Q: What does hybrid DFT (HSE06) give for MnPuO4(OH)2 [Cm]?
A: The calculated band gap is 1.78 eV.

Task: estimate the DFT (r2SCAN) result for KTmSiS4 [P2_1, monoclinic].
Answer: distance to the next valence band 0.00 eV

Task: estimate the r2SCAN+U result for YCr2MoO6 [R3, rhombohedral].
Answer: other spins edge below the valence band top 0.42 eV and other spins edge above the conduction band bottom 0.95 eV

Task: estimate the r2SCAN+U result for MnWO3Cl2 [Cmcm, orthorhombic].
Answer: distance to the next valence band of its spin 0.15 eV